Relaxed structures from a DFT study of Si on As's site at the As core of the perfect 60° dislocation in GaAs (F-43m)

They can include metastable forms and reference structures, such as a clean host or a free molecule. Learned potentials proposed many of the starting structures, and made any amorphous part.

The defect in the dipole's cell (As287Ga288Si, charge +1), relaxed in r2SCAN:
576
Lattice="18.9511 -19.7375 -0.8986 22.6495 19.7375 0.508 0 0 16.0337" pbc="T T T"
As 24.82 -0.432 -0.217
As 23.014 -3.706 0.019
Ga 18.344 -2.878 0.002
Ga 25.32 -2.868 0.023
Ga 23.18 -6.169 0.146
As 16.106 -3.747 0.086
Ga 11.6 -3.014 0.102
As 20.646 -16.857 0.209
Ga 23.021 -16.017 0.213
As 23.188 -13.552 0.239
As 25.605 -10.266 0.239
Ga 20.927 -9.45 0.222
As 20.873 -6.989 0.162
As 27.957 -6.913 0.215
Ga 16.27 -6.195 0.214
As 30.337 -3.431 0.195
Ga 16.127 -16.044 0.264
As 16.28 -13.591 0.32
Ga 25.548 -12.754 0.265
Ga 18.58 -12.742 0.263
As 18.625 -10.285 0.261
Ga 27.95 -9.429 0.283
Ga 30.3 -5.986 0.28
Ga 14.08 -9.514 0.381
As 14.03 -7.097 0.38
As 11.789 -10.3 0.503
Ga 32.879 -2.737 0.496
Ga 9.475 -6.36 0.596
As 7.164 -7.048 0.706
As 9.463 -3.964 0.7
As 40.432 -0.438 0.662
As 33.507 -0.318 0.737
Ga 35.918 0.442 0.692
As 36.464 2.865 0.834
Ga 5.175 -2.852 0.868
Ga 1.201 0.444 1.05
Ga 32.138 3.964 1.006
Ga 34.445 7.032 0.955
As 5.753 -0.429 1.065
Ga 8.178 0.393 1.123
As 29.902 3.107 1.143
As 32.132 6.352 1.056
As 8.834 2.789 1.153
Ga 27.564 7.074 1.238
Ga 29.815 10.278 1.153
Ga 11.366 3.522 1.332
As 11.314 6.046 1.281
Ga 13.662 6.946 1.347
As 13.66 9.461 1.287
As 27.523 9.495 1.252
Ga 25.333 13.59 1.335
Ga 25.446 3.744 1.417
As 18.409 6.162 1.42
As 25.315 6.189 1.355
Ga 20.716 6.988 1.41
As 20.672 9.449 1.38
Ga 16.007 10.282 1.357
Ga 22.977 10.283 1.351
As 23.03 12.74 1.377
As 16.066 12.767 1.359
Ga 18.428 13.56 1.398
As 25.507 16.046 1.414
As 16.259 2.858 1.491
As 23.211 2.863 1.514
Ga 18.566 3.698 1.509
As 18.624 16.023 1.458
Ga 20.999 16.863 1.464
As 14.386 -0.506 1.575
Ga 16.641 0.407 1.666
Ga 23.621 0.425 1.747
As 21.365 -0.436 1.77
As 28.27 -0.356 1.783
As 19.518 -3.713 2.028
Ga 14.896 -2.918 2.042
Ga 21.795 -2.878 1.993
As 26.602 -3.653 2.071
Ga 28.948 -2.768 2.128
Ga 30.268 0.902 2.07
Ga 19.538 -16.022 2.222
Ga 22.039 -12.73 2.244
As 22.093 -10.265 2.23
Ga 24.422 -9.448 2.233
As 17.42 -7.009 2.22
As 24.387 -6.973 2.167
Ga 19.698 -6.168 2.157
Ga 26.714 -6.133 2.195
As 12.677 -3.774 2.215
As 17.206 -16.889 2.255
As 19.712 -13.563 2.26
Ga 15.186 -12.745 2.34
As 29.117 -10.302 2.31
Ga 17.485 -9.458 2.269
As 31.477 -6.879 2.316
Ga 12.844 -6.208 2.34
As 15.209 -10.313 2.367
Ga 10.64 -9.515 2.522
Ga 33.856 -6.118 2.459
As 34.018 -3.635 2.507
As 10.609 -7.111 2.575
Ga 36.456 -2.862 2.569
Ga 6.079 -6.209 2.739
As 36.977 -0.433 2.685
Ga 39.361 0.416 2.676
As 6.172 -3.774 2.839
Ga 8.474 -3.092 2.77
Ga 32.572 0.728 2.783
Ga 35.464 3.784 2.858
As 35.542 6.206 2.938
As 2.293 -0.414 3.039
As 33.173 3.082 2.978
As 9.089 -0.729 3.091
Ga 4.675 0.44 3.071
As 5.21 2.87 3.109
Ga 30.998 7.116 3.082
As 30.966 9.519 3.136
Ga 7.65 3.638 3.159
Ga 28.762 3.904 3.165
As 7.759 6.125 3.176
As 28.719 6.312 3.225
Ga 10.133 6.914 3.265
As 24.115 9.458 3.347
Ga 12.489 10.33 3.272
Ga 26.396 10.306 3.273
As 26.43 12.743 3.319
As 12.676 2.735 3.359
As 26.597 2.916 3.427
As 14.884 6.141 3.374
As 21.884 6.163 3.419
Ga 17.214 6.978 3.411
Ga 24.163 7.008 3.363
As 17.183 9.453 3.37
Ga 19.513 10.269 3.384
As 19.575 12.733 3.399
Ga 21.905 13.565 3.392
Ga 24.438 16.891 3.435
Ga 13.172 0.273 3.51
As 19.765 2.864 3.538
Ga 14.998 3.66 3.455
Ga 22.041 3.707 3.503
As 22.103 16.023 3.456
As 17.87 -0.435 3.722
Ga 20.141 0.415 3.722
Ga 27.041 0.5 3.735
As 24.82 -0.429 3.794
As 23.012 -3.703 4.027
Ga 18.313 -2.871 3.995
Ga 25.319 -2.866 4.031
As 16.07 -3.739 4.069
As 20.652 -16.859 4.216
Ga 23.028 -16.023 4.218
As 23.191 -13.557 4.248
As 25.607 -10.271 4.249
Ga 20.927 -9.448 4.229
As 20.873 -6.987 4.169
As 27.957 -6.914 4.225
Ga 16.254 -6.184 4.213
Ga 23.179 -6.167 4.154
As 30.336 -3.432 4.203
Ga 16.127 -16.045 4.27
As 16.282 -13.593 4.325
Ga 25.552 -12.762 4.276
Ga 18.58 -12.739 4.269
As 18.625 -10.282 4.267
Ga 27.951 -9.432 4.295
As 13.992 -7.033 4.332
Ga 30.299 -5.987 4.289
Ga 11.656 -3.03 4.332
Ga 14.061 -9.466 4.359
As 11.165 -0.655 4.408
As 11.783 -10.284 4.504
Ga 32.877 -2.738 4.504
Ga 9.472 -6.364 4.613
As 7.162 -7.049 4.722
As 9.481 -3.979 4.736
As 40.444 -0.44 4.667
As 33.503 -0.318 4.743
Ga 35.914 0.443 4.698
As 36.463 2.864 4.841
Ga 5.181 -2.858 4.874
Ga 32.14 3.97 5.012
Ga 34.445 7.045 4.959
As 5.739 -0.443 5.076
Ga 8.165 0.34 5.087
Ga 1.219 0.441 5.052
As 32.133 6.359 5.062
As 8.833 2.753 5.163
As 29.904 3.11 5.151
Ga 27.563 7.074 5.246
Ga 29.816 10.279 5.164
Ga 11.359 3.472 5.316
As 11.317 6.017 5.285
As 13.658 9.454 5.296
As 27.524 9.495 5.261
Ga 25.336 13.589 5.342
Ga 25.444 3.744 5.425
As 18.407 6.16 5.428
As 25.314 6.188 5.363
Ga 13.654 6.936 5.355
Ga 20.715 6.987 5.418
As 20.672 9.447 5.388
Ga 16.005 10.278 5.365
Ga 22.977 10.282 5.359
As 23.032 12.739 5.385
As 16.066 12.764 5.367
Ga 18.427 13.559 5.407
As 25.513 16.042 5.42
As 16.254 2.846 5.498
As 23.208 2.863 5.522
Ga 18.558 3.696 5.517
As 18.627 16.022 5.466
Ga 21.003 16.863 5.471
As 14.445 -0.524 5.624
Ga 16.679 0.399 5.7
As 21.345 -0.435 5.77
As 28.273 -0.355 5.79
Ga 23.607 0.423 5.75
As 19.504 -3.71 6.022
Ga 21.783 -2.876 5.995
As 26.603 -3.652 6.079
Ga 14.932 -2.926 6.074
Ga 28.949 -2.767 6.136
Ga 30.27 0.905 6.079
Ga 19.538 -16.02 6.224
Ga 22.038 -12.728 6.248
As 22.093 -10.263 6.235
Ga 24.422 -9.447 6.238
As 17.412 -7.006 6.218
As 24.388 -6.972 6.173
Ga 19.691 -6.166 6.159
Ga 26.714 -6.131 6.203
As 17.206 -16.891 6.258
As 19.711 -13.562 6.264
Ga 15.182 -12.734 6.333
As 15.199 -10.298 6.344
As 29.118 -10.316 6.318
Ga 17.48 -9.455 6.271
As 31.475 -6.884 6.324
As 12.752 -3.868 6.328
Ga 12.872 -6.281 6.375
Ga 10.638 -9.523 6.534
Ga 33.854 -6.121 6.466
As 34.015 -3.637 6.514
As 10.612 -7.123 6.589
Ga 36.452 -2.863 6.574
As 36.973 -0.434 6.688
Ga 39.355 0.416 6.674
Ga 6.076 -6.21 6.753
Ga 8.468 -3.09 6.793
Ga 32.574 0.73 6.791
As 6.167 -3.776 6.854
Ga 35.465 3.787 6.863
As 35.541 6.21 6.94
As 33.174 3.085 6.984
As 9.072 -0.726 7.144
As 2.294 -0.415 7.053
Ga 4.68 0.434 7.083
As 5.209 2.865 7.12
Ga 30.997 7.112 7.09
As 30.965 9.514 7.145
Ga 7.653 3.615 7.164
Ga 28.761 3.903 7.173
As 7.761 6.108 7.186
As 28.718 6.31 7.232
Ga 10.138 6.893 7.269
Ga 12.486 10.324 7.28
Ga 26.395 10.304 7.282
As 26.428 12.741 7.33
As 12.667 2.714 7.362
As 26.597 2.914 7.435
As 14.879 6.129 7.381
As 21.882 6.161 7.427
Ga 17.208 6.972 7.419
Ga 24.162 7.007 7.372
As 17.181 9.448 7.378
As 24.114 9.456 7.355
Ga 19.511 10.266 7.392
As 19.575 12.731 7.407
Ga 21.905 13.564 7.399
Ga 24.444 16.89 7.442
Ga 13.149 0.254 7.519
As 19.762 2.861 7.546
Ga 14.991 3.646 7.46
Ga 22.038 3.706 7.512
As 22.106 16.022 7.464
Ga 20.149 0.415 7.742
Ga 27.039 0.499 7.739
As 17.884 -0.442 7.754
As 24.817 -0.43 7.795
As 23.009 -3.704 8.028
Ga 18.335 -2.878 8.012
Ga 25.316 -2.866 8.036
As 16.097 -3.748 8.096
As 20.644 -16.857 8.22
Ga 23.019 -16.014 8.219
Ga 20.925 -9.449 8.234
As 20.87 -6.987 8.171
As 27.957 -6.915 8.231
Ga 16.267 -6.194 8.228
Ga 23.176 -6.167 8.158
As 30.336 -3.432 8.211
Ga 16.127 -16.044 8.272
As 16.28 -13.591 8.321
As 23.187 -13.55 8.252
Ga 25.549 -12.759 8.276
Ga 18.579 -12.74 8.274
As 18.623 -10.283 8.27
As 25.605 -10.269 8.253
Ga 27.951 -9.433 8.299
As 14.024 -7.096 8.349
Ga 30.299 -5.987 8.296
Ga 14.077 -9.514 8.369
Ga 11.65 -3.059 8.361
As 11.786 -10.297 8.512
Ga 32.879 -2.737 8.512
As 11.16 -0.687 8.456
Ga 9.473 -6.381 8.627
As 7.161 -7.057 8.732
As 40.424 -0.439 8.669
Ga 35.919 0.443 8.705
As 9.473 -3.995 8.754
As 33.507 -0.318 8.751
As 36.464 2.865 8.847
Ga 5.178 -2.86 8.887
Ga 1.187 0.446 9.046
Ga 32.139 3.964 9.02
Ga 34.445 7.034 8.967
As 5.731 -0.445 9.105
Ga 8.174 0.325 9.149
As 32.131 6.352 9.07
As 8.826 2.742 9.187
As 29.903 3.105 9.158
Ga 29.814 10.272 9.173
Ga 11.35 3.443 9.324
As 11.317 5.998 9.297
Ga 27.562 7.071 9.255
As 13.656 9.447 9.304
As 27.522 9.491 9.27
Ga 25.445 3.743 9.433
As 18.403 6.152 9.436
As 25.313 6.187 9.371
Ga 13.651 6.926 9.362
Ga 20.711 6.983 9.427
As 20.669 9.443 9.396
Ga 16.002 10.273 9.373
Ga 22.974 10.279 9.367
As 23.028 12.736 9.394
As 16.063 12.761 9.375
Ga 18.424 13.556 9.413
Ga 25.332 13.585 9.351
As 25.51 16.038 9.432
As 16.246 2.833 9.507
As 23.21 2.862 9.529
Ga 18.553 3.687 9.526
As 18.62 16.02 9.471
Ga 20.993 16.861 9.473
As 14.409 -0.54 9.677
Ga 16.659 0.383 9.719
As 21.363 -0.438 9.779
As 28.269 -0.357 9.797
Ga 23.62 0.424 9.759
As 19.522 -3.715 10.036
Ga 21.797 -2.879 10.006
As 26.6 -3.653 10.085
Ga 14.949 -2.936 10.097
Ga 28.946 -2.768 10.142
Ga 30.269 0.899 10.083
Ga 19.536 -16.021 10.233
As 22.09 -10.263 10.243
Ga 24.419 -9.447 10.244
As 17.424 -7.015 10.229
As 24.385 -6.972 10.18
Ga 19.701 -6.171 10.169
Ga 26.712 -6.132 10.209
As 17.203 -16.885 10.267
As 19.708 -13.562 10.273
Ga 15.189 -12.758 10.342
Ga 22.036 -12.728 10.256
As 29.116 -10.312 10.323
Ga 17.487 -9.465 10.281
As 31.475 -6.883 10.331
As 12.79 -3.946 10.299
As 15.214 -10.33 10.354
Ga 12.886 -6.352 10.371
Ga 10.638 -9.544 10.543
Ga 33.854 -6.119 10.474
As 34.016 -3.636 10.523
As 10.611 -7.145 10.6
Ga 36.454 -2.862 10.583
As 36.975 -0.432 10.699
Ga 39.358 0.419 10.688
Ga 6.075 -6.218 10.761
Ga 8.475 -3.118 10.818
Ga 32.573 0.726 10.798
As 6.167 -3.782 10.866
Ga 35.464 3.782 10.872
As 35.542 6.203 10.949
As 2.242 -0.413 11.046
As 33.173 3.081 10.993
Ga 4.597 0.456 11.055
As 5.193 2.874 11.12
Ga 30.995 7.103 11.098
Ga 7.638 3.635 11.168
Ga 28.761 3.897 11.181
As 7.754 6.123 11.189
As 28.716 6.303 11.24
As 30.962 9.503 11.153
As 9.05 -0.752 11.255
Ga 10.132 6.899 11.267
Ga 12.486 10.325 11.285
Ga 26.394 10.301 11.29
As 26.425 12.739 11.338
As 12.656 2.701 11.401
As 26.596 2.912 11.443
As 14.875 6.121 11.391
As 21.883 6.161 11.435
Ga 17.207 6.967 11.427
Ga 24.162 7.006 11.379
As 17.177 9.443 11.386
As 24.112 9.455 11.363
Ga 19.508 10.263 11.4
As 19.569 12.728 11.414
Ga 21.897 13.561 11.406
Ga 24.418 16.888 11.44
Ga 14.995 3.637 11.476
Ga 22.042 3.706 11.518
As 22.089 16.02 11.468
As 19.767 2.86 11.553
Ga 13.278 0.293 11.666
Ga 20.167 0.415 11.745
Ga 27.041 0.497 11.75
As 17.907 -0.444 11.753
As 24.82 -0.432 11.807
As 23.014 -3.706 12.042
Ga 18.351 -2.879 12.021
Ga 25.32 -2.868 12.046
As 16.117 -3.758 12.105
As 20.643 -16.856 12.232
Ga 23.018 -16.017 12.231
Ga 20.926 -9.45 12.245
As 20.873 -6.989 12.185
As 27.956 -6.914 12.238
Ga 16.276 -6.207 12.236
Ga 23.179 -6.169 12.169
As 30.336 -3.432 12.219
Ga 16.127 -16.044 12.288
As 16.279 -13.592 12.342
As 23.186 -13.551 12.262
Ga 25.546 -12.754 12.285
Ga 18.579 -12.742 12.285
As 18.623 -10.285 12.284
As 25.603 -10.266 12.261
Ga 27.949 -9.431 12.305
As 14.045 -7.137 12.348
Ga 30.299 -5.987 12.303
Ga 14.088 -9.546 12.374
Ga 11.71 -3.312 12.358
As 11.285 -0.919 12.446
As 11.788 -10.306 12.524
Ga 32.878 -2.737 12.52
Ga 9.465 -6.422 12.642
As 7.15 -7.076 12.74
As 40.43 -0.437 12.686
Ga 35.917 0.443 12.715
As 9.461 -4.038 12.776
As 33.505 -0.318 12.76
Ga 5.14 -2.858 12.874
As 36.463 2.864 12.858
Ga 32.138 3.961 13.029
Ga 34.445 7.027 12.977
As 5.62 -0.424 13.06
Ga 1.199 0.446 13.072
Ga 7.98 0.367 13.121
As 32.131 6.348 13.079
As 8.79 2.747 13.182
As 29.902 3.103 13.168
Ga 29.808 10.255 13.18
Ga 11.337 3.479 13.345
As 11.308 6.018 13.301
Ga 27.559 7.064 13.263
As 13.656 9.452 13.311
As 27.516 9.483 13.278
Ga 25.444 3.74 13.441
As 18.408 6.159 13.445
As 25.311 6.183 13.379
Ga 13.653 6.933 13.369
Ga 20.715 6.986 13.434
As 20.669 9.446 13.404
Ga 16.003 10.276 13.381
Ga 22.974 10.28 13.374
As 23.023 12.736 13.401
As 16.064 12.763 13.383
Ga 18.425 13.558 13.422
Ga 25.325 13.585 13.355
As 25.483 16.04 13.429
As 16.261 2.842 13.519
As 23.209 2.86 13.538
Ga 18.565 3.696 13.533
As 18.622 16.022 13.482
Ga 20.997 16.864 13.487
As 14.494 -0.509 13.736
Ga 16.732 0.399 13.727
As 21.362 -0.438 13.792
As 28.271 -0.358 13.807
Ga 23.619 0.422 13.769
Ga 21.797 -2.879 14.018
As 19.522 -3.715 14.052
As 26.602 -3.654 14.095
Ga 14.962 -2.941 14.089
Ga 30.269 0.899 14.096
Ga 19.536 -16.021 14.246
As 17.423 -7.015 14.246
As 24.387 -6.972 14.191
Ga 19.7 -6.171 14.182
Ga 26.714 -6.132 14.218
Ga 28.948 -2.769 14.152
As 17.204 -16.888 14.28
As 19.709 -13.563 14.284
Ga 22.037 -12.729 14.267
As 22.091 -10.264 14.254
As 29.116 -10.305 14.332
Ga 17.485 -9.464 14.294
Ga 24.42 -9.447 14.256
As 31.475 -6.88 14.339
As 12.854 -4.045 14.327
Ga 15.186 -12.746 14.363
As 15.206 -10.314 14.387
Ga 12.92 -6.429 14.383
Ga 33.855 -6.118 14.483
As 34.016 -3.635 14.532
Ga 10.636 -9.551 14.555
As 10.622 -7.154 14.611
Ga 36.454 -2.862 14.593
As 36.974 -0.433 14.709
Ga 39.356 0.418 14.7
Ga 6.056 -6.231 14.763
Ga 8.384 -3.112 14.796
Ga 32.574 0.727 14.809
As 6.102 -3.798 14.853
Si 11.169 -0.899 14.939
Ga 35.465 3.782 14.883
As 33.173 3.082 15.003
As 35.542 6.204 14.962
As 8.853 -0.702 15.098
As 2.273 -0.412 15.073
Ga 4.646 0.451 15.11
As 5.198 2.876 15.136
Ga 30.994 7.101 15.108
Ga 7.636 3.643 15.174
Ga 28.76 3.897 15.19
As 7.753 6.129 15.199
As 28.715 6.304 15.25
As 30.961 9.501 15.163
Ga 10.13 6.909 15.28
Ga 12.487 10.329 15.294
Ga 26.388 10.295 15.298
As 26.411 12.73 15.344
As 12.677 2.801 15.406
As 14.889 6.151 15.397
As 21.883 6.161 15.444
Ga 17.219 6.985 15.436
Ga 24.161 7.004 15.388
As 17.185 9.457 15.395
As 24.109 9.452 15.372
Ga 19.515 10.271 15.409
As 19.574 12.735 15.424
Ga 21.903 13.566 15.417
As 26.595 2.911 15.452
Ga 15.021 3.677 15.485
Ga 22.043 3.707 15.528
As 22.099 16.024 15.481
Ga 24.432 16.891 15.46
Ga 13.097 0.368 15.572
As 19.769 2.863 15.563
As 17.912 -0.44 15.778
Ga 20.171 0.419 15.762
Ga 27.041 0.497 15.759
